Simulation summary

trigonal CaMn2PAs in P3m1, at 4 GPa by PBE (remark: doubtful) => density of states within about 0.2 eV of the Fermi energy 0.421 states/eV per atom
TiW3 in P2/m by r²SCAN+rVV10 => density of states within about 0.2 eV of the Fermi energy 0.831 states/eV per atom, mean magnitude of the group velocity on the Fermi surface 4.229 10⁵ m/s
W2Nb2Si3Ge in Pmm2 by MS2 => density of states within about 0.2 eV of the Fermi energy 0.531 states/eV per atom
Pb2FeNbO6 in P4/mmm by PBE => density of states within about 0.2 eV of the Fermi energy 0.229 states/eV per atom, spin polarization P close to the Fermi level -47.93 %, maximum site-projected spin moment 3.635 μB [observed: PbFe0.5Nb0.5O3 (alloy, rhombohedral perovskite, R3): ordered moment 2.55 μB (polycrystal, for Fe, 4.2 K, neutron diffraction)]
monoclinic Ti3Ni3Al2 in Pm, +1% biaxial strain in the (001) plane by PBEsol => density of states within about 0.2 eV of the Fermi energy 0.911 states/eV per atom, energy relative to the unstrained structure 1.525 meV per atom, avg. in-plane stress (+ = tension) 1.707 GPa
TiAl3-type TaPd3 by PBEsol => density of states within about 0.2 eV of the Fermi energy 0.354 states/eV per atom, mean magnitude of the group velocity on the Fermi surface 5.330 10⁵ m/s, free-carrier plasma energy averaged over all directions 4.474 eV, free-carrier plasma energy in the ab plane 4.681 eV, unscreened plasma frequency along c 4.028 eV, orientation-averaged ρλ product 14.87 10⁻¹⁶ Ω m²
fluorite-type CoSi2, +3% uniaxial strain along [111] by r²SCAN => density of states within about 0.2 eV of the Fermi energy 0.331 states/eV per atom, mean magnitude of the group velocity on the Fermi surface 7.625 10⁵ m/s, energy relative to the unstrained structure 7.827 meV per atom, stress along the uniaxial loading direction (positive for tension) 6.774 GPa
trigonal Hf2MoN3 in P-3m1 by LAK => density of states within about 0.2 eV of the Fermi energy 0.428 states/eV per atom
Be in P63/mmc, +1.6% biaxial strain in the (0001) plane by AM05 => density of states within about 0.2 eV of the Fermi energy 0.068 states/eV per atom, avg. in-plane stress (+ = tension) 5.719 GPa
orthorhombic PdPt2Ni2 in Imm2, on the lattice of CoPt2Ni2 by PBE => density of states within about 0.2 eV of the Fermi energy 1.504 states/eV per atom, spin polarization P close to the Fermi level -47.22 %, maximum site-projected spin moment 0.770 μB
HfTi2VN4 in P2/m by LDA => density of states within about 0.2 eV of the Fermi energy 0.529 states/eV per atom, maximum site-projected spin moment 0.000 μB
cubic ScN in Fm-3m, +1% uniaxial strain along [111] by PBE => density of states within about 0.2 eV of the Fermi energy 0.026 states/eV per atom
rutile WO2 in P42/mnm by WC => density of states within about 0.2 eV of the Fermi energy 0.285 states/eV per atom
Ti2Zr3N5 in R-3m by PBE => density of states within about 0.2 eV of the Fermi energy 0.384 states/eV per atom
orthorhombic Ta2NbSi6 in C222, on the lattice of Ta2NbGe6 by optB88-vdW => density of states within about 0.2 eV of the Fermi energy 0.373 states/eV per atom
hexagonal NbRuB in P-62m by PW91 => density of states within about 0.2 eV of the Fermi energy 0.652 states/eV per atom
orthorhombic SrNiOTe in Cmcm, at 4 GPa by PBE (remark: doubtful: the average over energy may be far from the value at the Fermi level itself, and can even change the other way) => density of states within about 0.2 eV of the Fermi energy 0.417 states/eV per atom
orthorhombic FeCoAs2 in Pmn21 by r²SCAN (remark: doubtful) => density of states within about 0.2 eV of the Fermi energy 0.294 states/eV per atom
VAsBr, 2D sheet by PBE => density of states within about 0.2 eV of the Fermi energy 0.898 states/eV per atom, spin polarization P close to the Fermi level -25.38 %, maximum site-projected spin moment 0.377 μB
rhombohedral Bi2P2Te3 in R-3m by PBEsol (remark: doubtful) => density of states within about 0.2 eV of the Fermi energy 0.157 states/eV per atom
trigonal ZrWS3Se in P3m1 by LDA => density of states within about 0.2 eV of the Fermi energy 0.238 states/eV per atom
hexagonal Ni2In in P63/mmc by PBEsol (remark: doubtful: the average over energy may be far from the value at the Fermi level itself, and can even change the other way) => density of states within about 0.2 eV of the Fermi energy 0.618 states/eV per atom
cubic Pt3Fe in Pm-3m, on the lattice of Pt3Sn by PBE => density of states within about 0.2 eV of the Fermi energy 1.127 states/eV per atom, mean magnitude of the group velocity on the Fermi surface 2.829 10⁵ m/s, spin polarization P close to the Fermi level -38.09 %, shear modulus (VRH average) 50.98 GPa, aggregate Young's modulus Y (VRH) 133.6 GPa, C11 173.0 GPa
tetragonal La3Ni2B2N3 in I4/mmm, -2.4% biaxial strain in the (001) plane by rSCAN => density of states within about 0.2 eV of the Fermi energy 0.443 states/eV per atom
ReSSe, 2D sheet by PBEsol => density of states within about 0.2 eV of the Fermi energy 0.713 states/eV per atom
orthorhombic TiTaRe2 in Pmmm, +2% biaxial strain in the (010) plane, other dimensions held by revPBE => density of states within about 0.2 eV of the Fermi energy 0.515 states/eV per atom
B2 MgLa in Pm-3m by r²SCAN+D3(BJ)-ATM => density of states within about 0.2 eV of the Fermi energy 1.002 states/eV per atom, mean magnitude of the group velocity on the Fermi surface 3.665 10⁵ m/s
tetragonal BiNb2Ge2Sb in P4mm by PBEsol => density of states within about 0.2 eV of the Fermi energy 0.284 states/eV per atom
monoclinic CrMoB8 in C2/m, +1% biaxial strain in the (010) plane by PBE => density of states within about 0.2 eV of the Fermi energy 0.098 states/eV per atom
orthorhombic SnGe in Pmma, -0.8% uniaxial strain along [100] by PBE (remark: doubtful) => density of states within about 0.2 eV of the Fermi energy 0.086 states/eV per atom
tetragonal TaNiAl2 in I-4m2 by SCAN => density of states within about 0.2 eV of the Fermi energy 0.755 states/eV per atom, mean magnitude of the group velocity on the Fermi surface 3.404 10⁵ m/s
C49 ZrSi2, +0.5% biaxial strain in the (001) plane by PBEsol => density of states within about 0.2 eV of the Fermi energy 0.230 states/eV per atom, energy relative to the unstrained structure 0.680 meV per atom, avg. in-plane stress (+ = tension) 1.262 GPa